DFT results

Within HSE06, Sn on Al's site in wurtzite AlN (P63mc) (charge 0, spin 1/2, about Cs symmetry, nucleus: N with 3 Al at 1.89 to 1.91 Å and 1 Sn at 2.10 Å, 2.1 Å from the atom with the most spin) (remark: this charge is never the stable one) is found to have an isotropic ¹⁴N hfcc of 11.5 MHz, a nitrogen-14 anisotropic hyperfine parameter (A∥ − a)/2 of 0.72 MHz, an e²Qq/h (¹⁴N) of 1.48 MHz, a quadrupole asymmetry parameter of 0.01, an atomic spin population (Voronoi partitioning) of 0.013 electrons and an atomic s spin population ρ_s (PAW sphere) of 0.004 electrons.